formula & space group & case & functional & remark & result \\
\hline
hexagonal Sc3RhAl3Si2 & P-62m, hexagonal & - & vdW-DF2 & - & electronic DOS in a window of about ±0.2 eV centered on the Fermi energy 0.361 states/eV per atom \\
tetragonal Ir2Pt & I4/mmm, tetragonal & - & DFT (LDA) & - & electronic DOS in a window of about ±0.2 eV centered on the Fermi energy 1.172 states/eV per atom; Fermi-surface average of v_F 5.077 10⁵ m/s \\
orthorhombic SrMgIn4Pd2 & Immm, orthorhombic & - & DFT (r2SCAN) & - & electronic DOS in a window of about ±0.2 eV centered on the Fermi energy 0.376 states/eV per atom \\
tetragonal VCrNi8 & P4/m, tetragonal & -1.2% biaxial strain in the (001) plane & hybrid DFT (HSE06) & - & electronic DOS in a window of about ±0.2 eV centered on the Fermi energy 0.599 states/eV per atom; E(ε) − E(0) 2.164 meV/atom; mean in-plane normal stress in the tension-positive convention -2.634 GPa \\
orthorhombic La3In2 & Immm, orthorhombic & -3.6% biaxial strain in the (010) plane, other dimensions held & HSEsol+SOC & - & electronic DOS in a window of about ±0.2 eV centered on the Fermi energy 0.549 states/eV per atom; E(ε) − E(0) 28.65 meV/atom; mean in-plane normal stress in the tension-positive convention -4.437 GPa \\
VAg3Cu2 & P4/mmm & - & DFT (r2SCAN) & not the ground state; doubtful & electronic DOS in a window of about ±0.2 eV centered on the Fermi energy 0.647 states/eV per atom; direction-averaged Drude plasma frequency 5.135 eV; intraband plasma frequency ω_p (E ∥ ab) 5.569 eV; intraband plasma energy for polarisation parallel to the c axis 4.131 eV; ρ × λ (directional average) 9.862 10⁻¹⁶ Ω m²; product of resistivity and electron mean free path in the ab plane 8.396 10⁻¹⁶ Ω m² \\
tetragonal Pt5ZnSe & P4/mmm, tetragonal & - & HSEsol & - & electronic DOS in a window of about ±0.2 eV centered on the Fermi energy 0.136 states/eV per atom \\
tetragonal BeCdSi2Bi4 & I-4, tetragonal & - & r2SCAN+SOC & - & electronic DOS in a window of about ±0.2 eV centered on the Fermi energy 0.067 states/eV per atom \\